Relaxed structures from a DFT study of the gas-phase ligand exchange Rh(Me-amd)(CO)2 + SiH2Cl2 → RhCl(CO)2 + SiH2ClN(C(CH3)(NCH3))(CH3); Me-amd: N,N'-dimethylacetamidinate

They can include metastable forms and fragments. Learned potentials proposed many of the starting structures.

The products' complex (6 C, 2 Cl, 11 H, 2 N, 2 O, 1 Rh and 1 Si atoms, singlet), relaxed in ωB97X-D3(BJ):
25
pbc="F F F"
Rh -2.027 -0.253 -0.321
C 2.124 -1.483 -0.417
H 2.162 -1.211 -1.481
H 3.103 -1.32 0.059
H 1.903 -2.558 -0.368
N 1.045 -0.748 0.253
C 0.818 0.555 -0.09
C 1.984 1.397 -0.533
H 1.9 1.594 -1.614
H 2.944 0.911 -0.331
H 1.97 2.367 -0.018
N -0.387 1.024 -0.047
C -0.633 2.436 -0.323
H -1.676 2.671 -0.081
H 0.014 3.1 0.273
H -0.479 2.654 -1.393
C -2.851 0.362 1.228
O -3.346 0.754 2.18
C -3.42 -1.443 -0.73
O -4.24 -2.181 -1.002
Cl 1.426 -2.682 2.535
Si 0.052 -1.626 1.393
H -0.796 -2.671 0.798
H -0.593 -0.702 2.335
Cl -0.998 -0.948 -2.303

The reactants' complex (6 C, 2 Cl, 11 H, 2 N, 2 O, 1 Rh and 1 Si atoms, singlet), relaxed in ωB97X-D3(BJ):
25
pbc="F F F"
Rh -0.355 -1.538 -0.784
C 2.075 -1.278 1.418
H 2.691 -1.981 0.84
H 2.736 -0.466 1.763
H 1.688 -1.814 2.303
N 1.016 -0.777 0.569
C 0.181 0.18 0.916
C 0.199 0.95 2.202
H 1.101 0.743 2.79
H -0.683 0.686 2.805
H 0.148 2.027 1.985
N -0.744 0.37 -0.049
C -1.996 1.036 0.259
H -2.62 0.457 0.963
H -1.828 2.04 0.683
H -2.566 1.164 -0.672
C -1.824 -1.798 -1.91
O -2.739 -1.919 -2.581
C 0.349 -3.226 -1.182
O 0.803 -4.251 -1.395
Cl 0.41 3.28 -0.797
Si 0.395 1.686 -2.104
H -0.977 1.314 -2.474
H 1.357 0.663 -1.688
Cl 1.183 2.45 -3.861
